Relaxed structures from a DFT study of interstitial Au in Ge4SeS3 (P-1)

They can include metastable forms and reference structures, such as a clean host or a free molecule. Learned potentials proposed many of the starting structures, and made any amorphous part.

A periodic cell (AuGe72S54Se18, charge +1), relaxed in r2SCAN+rVV10:
145
Lattice="6.8548 8.5378 -10.6638 6.9353 8.5062 10.6651 10.3842 -8.4173 -10.6642" pbc="T T T"
Ge 17.356 0.643 -20.036
Se 17.828 0.838 -17.571
Ge 14.555 1.132 -17.318
Ge 14.254 -0.882 -14.606
Ge 16.487 1.864 -14.592
Ge 13.095 4.729 -14.621
Ge 18.843 4.764 -14.605
Se 14.372 -3.426 -14.399
Se 13.229 2.207 -14.366
S 16.628 -0.543 -14.317
S 15.461 5.092 -14.306
S 21.218 5.129 -14.316
S 11.407 -3.357 -12.305
S 13.759 -0.595 -12.239
S 10.322 2.237 -12.236
S 16.089 2.257 -12.225
S 12.601 5.052 -12.241
S 18.37 5.08 -12.235
Ge 11.351 -0.941 -11.975
Ge 13.714 1.824 -11.877
Ge 10.219 4.649 -11.938
Ge 15.983 4.679 -11.945
Ge 12.544 7.461 -11.887
Ge 18.297 7.495 -11.879
Au 11.411 -5.726 -10.429
Ge 9.415 -1.768 -9.362
Ge 15.156 -1.588 -9.386
Ge 8.135 3.94 -9.377
Ge 13.892 4.01 -9.414
Ge 19.678 3.999 -9.402
Ge 16.219 6.832 -9.35
Ge 13.358 -4.427 -9.307
Ge 11.612 1.147 -9.348
Ge 17.437 1.17 -9.345
Ge 10.494 6.752 -9.306
Ge 21.954 6.759 -9.322
S 11.526 3.57 -9.059
S 17.307 3.582 -9.073
S 13.828 6.428 -9.052
S 16.119 9.247 -9.052
S 10.013 -4.533 -9.017
S 12.804 -2.106 -9.047
S 9.257 0.765 -9.048
S 15.051 0.793 -9.045
S 8.076 6.392 -9.031
S 19.591 6.406 -9.044
S 10.416 9.16 -9.036
S 21.919 9.174 -9.038
S 6.425 0.633 -7.001
S 12.183 0.712 -6.993
S 5.209 6.287 -6.968
S 10.992 6.36 -6.956
S 16.743 6.399 -6.994
S 7.506 -5.003 -6.899
Se 8.592 3.614 -6.891
Se 14.38 3.614 -6.928
Se 13.222 9.257 -6.884
Se 18.992 9.259 -6.916
Se 9.798 -2.006 -6.836
Ge 9.909 -4.587 -6.658
Ge 6.594 -1.776 -6.735
Ge 12.32 -1.68 -6.671
Ge 8.79 1.055 -6.707
Ge 14.536 1.095 -6.679
Ge 5.367 3.884 -6.701
Ge 11.108 3.955 -6.688
Ge 16.888 3.997 -6.714
Ge 13.369 6.722 -6.674
Ge 19.108 6.744 -6.677
Ge 9.973 9.59 -6.683
Ge 15.727 9.664 -6.683
Ge 7.568 6.688 -6.638
Ge 5.086 1.821 -4.017
Ge 10.789 1.871 -3.966
Ge 16.544 1.914 -3.987
Ge 12.991 4.657 -3.968
Ge 18.806 4.726 -3.973
Ge 15.398 7.618 -3.971
Ge 17.658 10.36 -3.954
Ge 8.469 -1.048 -3.942
Ge 14.202 -1.01 -3.941
Ge 7.265 4.615 -3.937
Ge 9.648 7.532 -3.937
Ge 11.878 10.303 -3.925
Ge 14.242 13.22 -3.945
Se 15.513 5.074 -3.799
Se 5.218 -0.692 -3.726
Se 10.971 -0.649 -3.705
Se 16.724 -0.6 -3.744
S 13.154 2.249 -3.684
S 18.959 2.276 -3.68
Se 9.765 4.999 -3.695
S 17.779 7.959 -3.674
Se 8.613 10.654 -3.711
Se 14.387 10.702 -3.694
S 7.419 2.211 -3.642
S 12.02 7.899 -3.638
S 16.618 13.571 -3.642
S 16.02 2.283 -1.656
S 2.268 -0.658 -1.596
S 8.055 -0.636 -1.567
S 13.816 -0.592 -1.576
S 4.555 2.17 -1.601
S 10.325 2.186 -1.582
S 6.842 5.03 -1.569
S 12.643 5.039 -1.591
S 9.155 7.842 -1.575
S 14.938 7.885 -1.594
S 11.476 10.706 -1.565
S 13.741 13.557 -1.574
Ge 2.312 1.646 -1.527
Ge 7.95 1.78 -1.275
Ge 13.652 1.836 -1.321
Ge 4.479 4.641 -1.273
Ge 15.936 4.726 -1.344
Ge 6.764 7.466 -1.292
Ge 12.554 7.459 -1.284
Ge 11.344 13.126 -1.292
Ge 13.629 15.952 -1.278
Ge 10.277 4.598 -1.209
Ge 9.1 10.261 -1.224
Ge 14.888 10.296 -1.205
Ge 5.921 1.083 1.299
Ge 11.636 1.163 1.264
Ge 8.241 3.928 1.346
Ge 10.516 6.767 1.259
Ge 12.834 9.572 1.313
Ge 14.09 3.86 1.373
S 5.816 3.52 1.628
S 11.567 3.543 1.619
S 8.137 6.343 1.595
S 13.968 6.292 1.577
S 10.442 9.185 1.59
S 12.706 11.993 1.599
S 2.974 3.471 3.699
S 8.7 3.53 3.698
Se 11.005 6.376 3.741
S 7.587 9.155 3.673
Se 9.791 12.018 3.745
Se 5.234 6.383 3.764
Ge 9.96 9.496 3.948
Ge 11.103 3.848 3.962
Ge 5.361 3.856 4.029
Ge 7.741 6.754 3.957
Ge 9.663 7.403 6.651

A periodic cell (AuGe72S54Se18, charge -1), relaxed in r2SCAN+rVV10:
145
Lattice="6.8548 8.5378 -10.6638 6.9353 8.5062 10.6651 10.3842 -8.4173 -10.6642" pbc="T T T"
Ge 14.583 1.133 -17.302
Ge 14.26 -0.897 -14.642
Ge 16.487 1.846 -14.62
Ge 18.841 4.71 -14.629
Ge 13.074 4.758 -14.6
S 16.624 -0.554 -14.35
Se 13.194 2.232 -14.381
S 15.442 5.107 -14.309
S 11.618 -3.366 -12.3
S 13.777 -0.572 -12.271
S 16.071 2.232 -12.256
S 18.398 4.923 -12.301
S 10.279 2.244 -12.24
S 12.568 5.08 -12.241
Ge 11.403 -0.994 -11.99
Ge 10.181 4.672 -11.962
Ge 16.069 4.663 -11.968
Ge 13.709 1.834 -11.908
Ge 12.513 7.503 -11.906
Ge 8.116 3.969 -9.456
Ge 19.66 4.054 -9.464
Ge 10.55 -7.366 -9.386
Ge 12.827 -4.52 -9.362
Ge 9.302 -1.696 -9.434
Ge 15.069 -1.645 -9.439
Ge 11.638 1.132 -9.384
Ge 17.394 1.185 -9.377
Ge 13.917 4.009 -9.444
Ge 10.464 6.795 -9.38
Ge 16.258 6.854 -9.384
Ge 22.032 6.807 -9.349
S 12.696 -2.092 -9.089
S 9.242 0.719 -9.096
S 15.006 0.772 -9.079
S 11.532 3.557 -9.101
S 17.288 3.608 -9.087
S 8.076 6.383 -9.073
S 13.86 6.428 -9.089
S 19.626 6.467 -9.07
S 10.365 9.211 -9.076
S 16.135 9.287 -9.057
S 10.452 -4.935 -9.049
S 21.977 9.202 -8.993
S 6.361 0.72 -7.01
S 12.142 0.725 -7.024
Se 8.615 3.574 -6.971
Se 20.15 3.656 -6.965
S 5.232 6.309 -6.991
S 10.994 6.364 -7.027
S 16.762 6.41 -7.007
S 7.572 -4.976 -6.87
Se 9.78 -2.084 -6.941
Se 15.546 -2.033 -6.948
Se 14.373 3.619 -6.948
Se 7.469 9.21 -6.913
Se 13.209 9.26 -6.939
Se 19.012 9.298 -6.884
Ge 9.978 -4.596 -6.682
Ge 6.479 -1.657 -6.655
Ge 12.292 -1.68 -6.717
Ge 8.742 1.052 -6.73
Ge 14.516 1.09 -6.702
Ge 5.343 3.908 -6.716
Ge 11.126 3.96 -6.743
Ge 16.882 4.009 -6.709
Ge 7.603 6.677 -6.701
Ge 13.368 6.728 -6.72
Ge 19.13 6.752 -6.705
Ge 9.976 9.615 -6.702
Ge 15.702 9.666 -6.696
Ge 10.659 1.904 -4.135
Ge 4.991 1.876 -3.977
Ge 7.251 4.636 -4.006
Ge 18.875 4.693 -3.996
Ge 9.627 7.576 -4.023
Ge 11.854 10.322 -3.96
Ge 14.241 -1.103 -3.935
Ge 8.425 -1.04 -3.933
Ge 16.632 1.939 -3.915
Ge 13.015 4.664 -3.946
Ge 15.401 7.529 -3.948
Ge 17.618 10.342 -3.935
Ge 14.199 13.237 -3.938
Se 10.912 -0.607 -3.763
S 13.013 2.223 -3.775
Se 4.06 5.003 -3.782
Se 9.764 5.05 -3.825
Se 8.617 10.599 -3.798
S 10.865 13.432 -3.75
Se 5.158 -0.649 -3.726
S 7.375 2.232 -3.72
S 19.045 2.286 -3.739
Se 15.549 4.999 -3.715
S 12.002 7.909 -3.729
S 17.772 7.937 -3.664
Se 14.366 10.702 -3.733
S 16.575 13.607 -3.646
S 10.179 2.354 -1.705
S 13.973 -0.91 -1.589
S 2.234 -0.613 -1.58
S 8.023 -0.57 -1.582
Ge 12.791 1.329 -1.555
S 4.57 2.193 -1.617
S 16.512 2.241 -1.562
S 6.893 5.028 -1.629
S 12.549 5.113 -1.616
S 9.152 7.847 -1.64
S 14.882 7.876 -1.595
S 11.45 10.683 -1.606
S 13.7 13.564 -1.585
Ge 7.832 1.868 -1.357
Ge 12.467 7.516 -1.371
Ge 11.295 13.158 -1.368
Ge 11.523 -0.875 -1.293
Ge 2.11 1.82 -1.338
Ge 4.507 4.588 -1.285
Ge 10.159 4.743 -1.34
Ge 6.783 7.445 -1.329
Ge 9.078 10.288 -1.299
Ge 14.835 10.291 -1.254
Ge 13.623 15.996 -1.286
Ge 16.18 4.584 -1.244
Au 14.329 2.633 -0.268
Ge 5.879 1.119 1.234
Ge 11.659 1.23 1.326
Ge 8.193 3.946 1.321
Ge 10.455 6.814 1.254
Ge 12.772 9.618 1.281
S 5.809 3.536 1.584
Ge 13.832 4.071 1.584
S 8.08 6.371 1.579
S 13.823 6.43 1.62
S 10.388 9.23 1.585
S 12.682 12.034 1.574
S 11.509 3.643 1.761
S 7.526 9.186 3.647
S 2.959 3.48 3.655
S 8.653 3.543 3.7
Se 10.903 6.465 3.767
Ge 7.665 6.785 3.947
Ge 5.325 3.856 3.962
Ge 9.896 9.551 3.958
Ge 10.992 3.95 4.114
Ge 9.576 7.482 6.737
Se 6.368 7.798 6.885

A periodic cell (AuGe72S54Se18, atomic moments summing to 0.6 μB), relaxed in r2SCAN+rVV10:
145
Lattice="6.8548 8.5378 -10.6638 6.9353 8.5062 10.6651 10.3842 -8.4173 -10.6642" pbc="T T T"
Ge 17.419 1.15 -20.006
Ge 14.564 1.123 -17.292
Ge 14.281 -0.893 -14.621
Ge 16.492 1.87 -14.597
Ge 18.861 4.739 -14.634
Ge 13.06 4.765 -14.586
Se 13.208 2.241 -14.367
S 21.249 5.051 -14.372
S 16.643 -0.53 -14.319
S 15.433 5.119 -14.306
S 11.653 -3.363 -12.287
S 13.792 -0.565 -12.253
S 18.359 5.028 -12.277
S 10.293 2.242 -12.221
S 16.075 2.266 -12.233
S 12.576 5.076 -12.224
Ge 11.424 -0.987 -11.972
Ge 15.99 4.685 -11.96
Ge 13.708 1.841 -11.888
Ge 10.185 4.669 -11.943
Ge 12.514 7.5 -11.887
Ge 18.352 7.49 -11.926
Ge 9.319 -1.714 -9.422
Ge 15.073 -1.644 -9.421
Ge 11.64 1.135 -9.362
Ge 17.402 1.18 -9.361
Ge 8.132 3.961 -9.43
Ge 13.916 4.008 -9.422
Ge 19.673 4.043 -9.427
Ge 10.459 6.799 -9.357
Ge 16.241 6.84 -9.355
Ge 12.841 -4.525 -9.329
Ge 22.046 6.794 -9.322
S 12.702 -2.096 -9.072
S 9.246 0.705 -9.076
S 15.014 0.773 -9.068
S 11.538 3.562 -9.078
S 17.299 3.604 -9.074
S 8.074 6.377 -9.056
S 13.856 6.429 -9.065
S 19.638 6.46 -9.056
S 10.36 9.219 -9.055
S 10.467 -4.952 -9.029
S 21.978 9.189 -8.973
S 16.129 9.273 -9.037
S 6.375 0.7 -6.992
S 12.146 0.718 -7.002
S 5.237 6.297 -6.969
S 10.991 6.364 -7.005
S 16.76 6.41 -6.994
S 7.549 -4.981 -6.887
Se 9.786 -2.079 -6.925
Se 15.547 -2.037 -6.928
Se 8.618 3.569 -6.941
Se 14.379 3.611 -6.933
Se 20.156 3.648 -6.937
Se 7.469 9.208 -6.873
Se 13.203 9.257 -6.921
Se 18.995 9.28 -6.865
Ge 9.968 -4.59 -6.684
Ge 12.3 -1.683 -6.703
Ge 8.755 1.045 -6.71
Ge 14.521 1.084 -6.695
Ge 5.351 3.896 -6.694
Ge 11.129 3.959 -6.715
Ge 16.887 4.005 -6.702
Ge 7.609 6.669 -6.683
Ge 13.362 6.726 -6.693
Ge 19.129 6.741 -6.687
Ge 9.979 9.611 -6.679
Ge 15.692 9.671 -6.67
Ge 6.476 -1.674 -6.628
Ge 10.719 1.896 -4.059
Ge 14.257 -1.081 -3.966
Ge 5.014 1.877 -3.964
Ge 16.634 1.933 -3.958
Ge 7.264 4.645 -3.977
Ge 18.898 4.692 -3.986
Ge 9.647 7.57 -3.987
Ge 8.434 -1.02 -3.923
Ge 13.033 4.661 -3.924
Ge 15.416 7.548 -3.935
Ge 11.881 10.316 -3.946
Ge 17.633 10.345 -3.918
Ge 14.221 13.229 -3.935
Se 4.082 5.004 -3.766
Se 9.779 5.045 -3.791
Se 5.174 -0.652 -3.713
Se 10.936 -0.623 -3.735
S 7.392 2.238 -3.694
S 13.084 2.227 -3.714
S 19.041 2.283 -3.717
Se 15.568 5.017 -3.73
S 12.019 7.911 -3.69
Se 8.619 10.643 -3.735
Se 14.388 10.698 -3.713
S 17.787 7.943 -3.646
S 16.594 13.597 -3.637
S 13.899 -0.804 -1.607
S 2.244 -0.618 -1.566
S 8.027 -0.582 -1.566
S 4.585 2.192 -1.6
S 10.206 2.313 -1.649
S 16.527 2.269 -1.593
S 6.899 5.029 -1.599
S 12.573 5.097 -1.588
S 9.163 7.855 -1.604
S 14.901 7.872 -1.573
S 11.473 10.693 -1.58
S 13.728 13.551 -1.576
Ge 12.905 1.421 -1.445
Ge 2.149 1.818 -1.316
Ge 7.847 1.854 -1.335
Ge 4.512 4.594 -1.264
Ge 10.183 4.717 -1.31
Ge 16.216 4.664 -1.276
Ge 6.783 7.446 -1.299
Ge 12.495 7.504 -1.333
Ge 11.341 13.136 -1.327
Ge 13.648 15.987 -1.262
Ge 9.102 10.273 -1.239
Ge 14.852 10.289 -1.226
Au 14.574 2.735 -0.206
Ge 5.873 1.127 1.25
Ge 11.63 1.178 1.349
Ge 8.184 3.949 1.332
Ge 10.454 6.81 1.264
Ge 12.784 9.613 1.302
S 5.801 3.544 1.604
Ge 13.765 4.062 1.611
S 8.08 6.372 1.599
S 13.827 6.393 1.633
S 10.398 9.225 1.604
S 12.695 12.03 1.593
S 11.483 3.616 1.747
S 2.958 3.478 3.69
S 8.648 3.545 3.716
S 7.531 9.185 3.666
Se 10.902 6.454 3.782
Ge 5.327 3.853 3.983
Ge 7.666 6.785 3.968
Ge 9.901 9.543 3.98
Ge 10.982 3.94 4.124
Ge 9.594 7.472 6.745
Se 6.372 7.802 6.908

A periodic cell (AuGe72S54Se18, charge +3), relaxed in r2SCAN+rVV10:
145
Lattice="6.8548 8.5378 -10.6638 6.9353 8.5062 10.6651 10.3842 -8.4173 -10.6642" pbc="T T T"
S 15.549 -1.964 -17.604
Se 17.84 0.879 -17.587
Ge 14.563 1.203 -17.379
Ge 14.266 -0.91 -14.633
Ge 16.486 1.852 -14.59
Ge 13.035 4.725 -14.588
Ge 18.774 4.783 -14.635
Se 14.392 -3.436 -14.41
Se 18.987 2.257 -14.358
S 21.143 5.195 -14.393
S 16.638 -0.547 -14.321
Se 13.237 2.21 -14.348
S 15.388 5.106 -14.262
S 13.787 -0.62 -12.254
S 10.292 2.206 -12.283
S 18.348 5.091 -12.264
S 11.492 -3.433 -12.25
S 16.095 2.245 -12.221
S 12.478 5.048 -12.222
Ge 11.406 -1.024 -11.964
Ge 13.737 1.785 -11.852
Ge 10.106 4.668 -11.941
Ge 15.969 4.669 -11.915
Ge 12.489 7.486 -11.891
Ge 18.298 7.51 -11.888
Ge 10.467 -7.277 -9.427
Ge 12.785 -4.495 -9.379
Ge 9.334 -1.664 -9.373
Ge 15.068 -1.653 -9.437
Ge 17.424 1.156 -9.396
Ge 13.913 3.986 -9.426
Ge 19.713 4.012 -9.436
Ge 16.256 6.769 -9.366
Ge 22.024 6.901 -9.354
Ge 11.711 1.115 -9.313
Ge 10.509 6.823 -9.339
Ge 8.062 4.221 -9.194
S 10.401 -4.875 -9.054
S 12.689 -2.078 -9.079
S 15.045 0.759 -9.064
S 11.551 3.53 -9.051
S 17.339 3.568 -9.093
S 13.869 6.396 -9.059
S 19.648 6.421 -9.064
S 10.39 9.216 -9.088
S 16.157 9.192 -9.113
S 21.89 9.349 -9.069
S 9.333 0.726 -9.011
S 8.108 6.542 -9.011
S 7.511 -4.907 -7.006
S 6.42 0.673 -6.996
S 12.21 0.714 -6.971
S 11.023 6.37 -7
S 16.787 6.363 -7.006
Se 13.253 9.235 -6.962
Se 9.774 -2.051 -6.897
Se 8.657 3.577 -6.893
Se 14.415 3.597 -6.947
Se 19.01 9.245 -6.932
Ge 15.761 9.588 -6.76
Ge 9.889 -4.579 -6.685
Ge 12.312 -1.692 -6.707
Ge 8.81 1.026 -6.682
Ge 14.578 1.083 -6.692
Ge 11.185 3.973 -6.7
Ge 16.923 3.962 -6.726
Ge 13.39 6.722 -6.702
Ge 19.16 6.722 -6.697
Ge 9.966 9.643 -6.726
Ge 6.518 -1.762 -6.617
Ge 7.528 6.802 -6.595
Ge 5.287 4.021 -6.525
Ge 15.508 7.486 -4.118
Ge 17.719 10.275 -4.052
Ge 14.177 -0.925 -3.97
Ge 5.052 1.857 -3.953
Ge 16.613 1.933 -4.002
Ge 13.042 4.668 -3.954
Ge 18.821 4.678 -3.957
Ge 9.608 7.541 -3.979
Ge 11.824 10.324 -4.009
Ge 14.219 13.287 -4.017
Ge 8.416 -1.031 -3.899
Ge 10.814 1.888 -3.948
Ge 7.258 4.633 -3.915
Se 14.367 10.706 -3.859
Se 16.709 -0.591 -3.779
Se 15.567 5.003 -3.752
Se 5.175 -0.671 -3.724
Se 10.936 -0.638 -3.699
S 7.415 2.225 -3.651
S 18.976 2.275 -3.672
Se 9.771 5.019 -3.734
S 11.991 7.938 -3.679
S 17.844 7.888 -3.687
S 13.181 2.277 -3.633
S 16.559 13.607 -3.62
S 14.949 7.823 -1.691
S 11.434 10.804 -1.658
S 13.644 13.602 -1.689
S 2.243 -0.635 -1.588
S 13.815 -0.562 -1.588
S 4.554 2.178 -1.603
S 10.325 2.21 -1.589
S 16.113 2.232 -1.62
S 6.868 5.026 -1.559
S 12.621 5.12 -1.571
S 9.162 7.846 -1.614
Ge 15.032 10.104 -1.615
S 8.015 -0.628 -1.548
Ge 12.508 7.503 -1.373
Ge 11.249 13.252 -1.406
Ge 2.164 1.789 -1.312
Ge 7.937 1.799 -1.287
Ge 13.733 1.853 -1.29
Ge 10.239 4.629 -1.251
Ge 6.766 7.446 -1.298
Ge 4.494 4.59 -1.243
Ge 16.058 4.642 -1.25
Ge 9.078 10.253 -1.217
Au 13.644 11.023 0.1
Ge 5.899 1.109 1.231
Ge 11.662 1.086 1.233
Ge 8.193 3.872 1.294
Ge 13.926 3.949 1.312
Ge 10.442 6.602 1.291
Ge 12.868 8.952 1.365
S 5.823 3.509 1.605
S 11.592 3.51 1.612
S 8.089 6.282 1.588
S 13.824 6.499 1.62
S 10.528 9.021 1.595
S 12.648 12.477 1.716
S 2.947 3.493 3.64
S 8.743 3.451 3.644
S 7.616 9.124 3.62
Se 5.176 6.37 3.71
Se 9.784 11.989 3.721
Se 10.946 6.325 3.785
Ge 7.687 6.728 3.95
Ge 11.098 3.804 3.993
Ge 5.305 3.854 3.962
Ge 9.966 9.469 3.985
Ge 9.595 7.485 6.726
Ge 6.786 7.482 9.369

A periodic cell (AuGe72S54Se18, charge +3), relaxed in r2SCAN+rVV10:
145
Lattice="6.8548 8.5378 -10.6638 6.9353 8.5062 10.6651 10.3842 -8.4173 -10.6642" pbc="T T T"
Ge 14.451 1.236 -17.251
Ge 12.992 4.723 -14.666
Ge 14.217 -0.874 -14.635
Ge 16.463 1.868 -14.566
Ge 18.851 4.773 -14.613
Se 14.338 -3.419 -14.423
Se 13.2 2.202 -14.386
Se 18.972 2.253 -14.402
S 15.406 5.125 -14.423
S 16.596 -0.529 -14.335
S 21.209 5.152 -14.331
S 11.364 -3.474 -12.286
S 13.752 -0.604 -12.262
S 12.61 5.047 -12.29
S 18.343 5.095 -12.273
S 10.306 2.216 -12.233
S 16.07 2.283 -12.222
Ge 10.223 4.632 -11.959
Ge 15.976 4.692 -11.988
Ge 11.37 -0.987 -11.931
Ge 13.692 1.828 -11.888
Ge 12.547 7.461 -11.922
Ge 18.275 7.527 -11.917
Au 11.486 -5.605 -10.638
Ge 9.306 -1.7 -9.397
Ge 15.191 -1.585 -9.395
Ge 11.627 1.125 -9.379
Ge 17.433 1.195 -9.377
Ge 8.123 3.989 -9.438
Ge 13.895 4.004 -9.427
Ge 19.683 4.028 -9.44
Ge 16.213 6.835 -9.379
Ge 13.395 -4.456 -9.275
Ge 10.482 6.742 -9.336
Ge 22.027 6.82 -9.341
S 12.838 -2.161 -9.083
S 9.249 0.737 -9.069
S 15.047 0.8 -9.071
S 11.53 3.54 -9.098
S 17.308 3.606 -9.11
S 8.081 6.412 -9.062
S 13.825 6.428 -9.078
S 19.648 6.45 -9.083
S 16.088 9.25 -9.106
Ge 10.209 -7.079 -9.031
S 10.374 9.155 -9.05
S 21.824 9.271 -9.045
S 10.095 -4.813 -8.834
S 6.385 0.697 -7.021
S 12.184 0.678 -7.034
Se 14.379 3.625 -6.953
S 5.219 6.324 -7.003
S 10.99 6.342 -6.992
S 16.755 6.41 -7.035
Se 18.935 9.287 -6.952
S 7.389 -4.908 -6.88
Se 9.779 -1.966 -6.877
Se 8.598 3.607 -6.946
Se 7.467 9.209 -6.856
Se 13.2 9.272 -6.926
Ge 16.892 4.009 -6.75
Ge 6.536 -1.705 -6.741
Ge 12.324 -1.71 -6.699
Ge 8.75 1.073 -6.704
Ge 14.532 1.102 -6.711
Ge 5.356 3.911 -6.746
Ge 11.115 3.939 -6.721
Ge 7.591 6.636 -6.711
Ge 13.355 6.735 -6.708
Ge 19.115 6.767 -6.725
Ge 10.025 9.575 -6.702
Ge 15.702 9.677 -6.739
Ge 9.615 -4.352 -6.023
Ge 5.099 1.813 -4.102
Ge 16.52 1.895 -4.068
Ge 8.442 -0.955 -3.992
Ge 14.189 -0.981 -3.964
Ge 10.764 1.896 -3.994
Ge 7.238 4.638 -3.958
Ge 12.953 4.689 -3.976
Ge 18.78 4.695 -3.998
Ge 9.627 7.55 -3.956
Ge 15.395 7.619 -3.977
Ge 11.857 10.325 -3.925
Ge 17.628 10.297 -3.938
Ge 14.232 13.249 -3.939
Se 5.213 -0.699 -3.761
S 18.949 2.263 -3.782
Se 15.476 5.091 -3.819
Se 10.948 -0.626 -3.741
Se 16.704 -0.592 -3.722
S 7.413 2.231 -3.678
S 13.119 2.279 -3.71
Se 9.735 5.022 -3.725
S 11.996 7.921 -3.654
Se 14.356 10.732 -3.703
S 16.615 13.559 -3.66
S 17.781 7.893 -3.625
Ge 2.335 1.622 -1.661
S 4.554 2.166 -1.675
S 15.979 2.292 -1.738
S 2.288 -0.652 -1.633
S 8.052 -0.636 -1.611
S 13.789 -0.56 -1.603
S 10.305 2.208 -1.612
S 6.79 5.046 -1.58
S 12.604 5.074 -1.597
S 9.13 7.861 -1.593
S 14.909 7.888 -1.608
S 11.449 10.742 -1.57
S 13.735 13.621 -1.567
Ge 13.621 1.857 -1.368
Ge 15.867 4.701 -1.372
Ge 7.934 1.785 -1.308
Ge 4.442 4.634 -1.315
Ge 6.741 7.488 -1.306
Ge 12.519 7.496 -1.304
Ge 11.337 13.162 -1.297
Ge 10.237 4.624 -1.246
Ge 9.079 10.281 -1.238
Ge 14.864 10.302 -1.221
Ge 13.647 16.026 -1.24
Ge 11.589 1.182 1.208
Ge 10.479 6.799 1.224
Ge 5.857 1.101 1.266
Ge 8.173 3.973 1.293
Ge 12.803 9.622 1.278
Ge 13.973 3.955 1.353
S 5.705 3.555 1.645
S 11.512 3.578 1.592
S 8.1 6.369 1.565
S 13.876 6.376 1.566
S 10.415 9.214 1.571
S 12.685 12.047 1.557
S 8.639 3.542 3.64
S 7.566 9.175 3.639
S 2.964 3.456 3.702
Se 10.959 6.413 3.727
Se 9.782 12.053 3.705
Se 5.213 6.408 3.761
Ge 11.024 3.887 3.946
Ge 7.727 6.775 3.938
Ge 9.934 9.53 3.924
Ge 5.34 3.885 4.066
Ge 9.663 7.386 6.592

A periodic cell (AuGe32S24Se8, charge +3), relaxed in r2SCAN+rVV10 with forces of up to 0.16 eV/Å left:
65
Lattice="2.3529 -11.3034 -0.0003 -11.5463 -0.0593 -0.0006 -3.515 2.8268 -10.6645" pbc="T T T"
Ge -8.054 -1.71 -9.571
Ge -6.812 -7.513 -9.418
Ge -1.118 -7.417 -9.432
Ge -10.291 -4.714 -9.42
Ge -2.35 -1.699 -9.427
Ge -11.563 1.028 -9.428
Ge -5.725 1.067 -9.356
Ge -4.446 -4.591 -9.327
S -10.426 -2.23 -9.157
S -9.235 -7.898 -9.129
S -3.491 -7.817 -9.085
S -6.822 -5.083 -9.119
S -12.664 -5.04 -9.072
S -8.14 0.644 -9.068
S -4.679 -2.17 -8.993
S -13.937 0.633 -9.049
S -9.68 -5.13 -7.086
Se -7.556 -2.241 -7.06
S -3.934 -5.008 -6.977
Ge -11.019 -1.65 -7.008
S -10.978 0.617 -6.997
S -5.252 0.692 -6.974
Se -6.359 -7.848 -6.889
Se -0.616 -7.733 -6.935
Se -1.799 -2.108 -6.914
Ge -9.629 -7.516 -6.752
Ge -7.29 -4.799 -6.808
Ge -3.818 -7.431 -6.699
Ge -1.561 -4.682 -6.698
Ge -8.559 0.945 -6.718
Ge -2.884 1.061 -6.65
Ge -5.076 -1.684 -6.6
Au -9.592 -2.617 -5.335
Ge -1.986 -6.719 -3.963
Ge -9.899 -9.536 -3.918
Ge -4.121 -9.411 -3.941
Ge -7.701 -6.777 -3.923
Ge -5.353 -3.82 -3.925
Ge -3.212 -1.034 -3.888
Ge -9.014 -0.496 -3.882
Se -11.017 -6.466 -3.765
Se -5.231 -6.335 -3.72
Ge -10.895 -4.072 -3.734
Se -12.259 -0.742 -3.69
Se -6.515 -0.636 -3.737
S -7.469 -9.325 -3.608
S -1.752 -9.102 -3.645
S -8.557 -3.961 -3.604
S -2.98 -3.446 -3.605
S 1.172 -9.152 -1.556
S -4.6 -9.137 -1.552
S -2.34 -6.295 -1.591
S -0.078 -3.452 -1.604
S -3.605 -0.618 -1.552
S -8.048 -6.423 -1.515
S -5.785 -3.453 -1.534
S -9.341 -0.745 -1.546
Ge -1.253 -9.492 -1.274
Ge -2.474 -3.912 -1.301
Ge -6.967 -9.589 -1.189
Ge -10.42 -6.819 -1.151
Ge -4.704 -6.728 -1.226
Ge -5.968 -1.023 -1.23
Ge -0.188 -1.004 -1.21
Ge -8.108 -3.968 -1.135
